[r²SCAN+D4] HfSe2O6 (space group P-3, trigonal): net spin moment = 0.00 μB per atom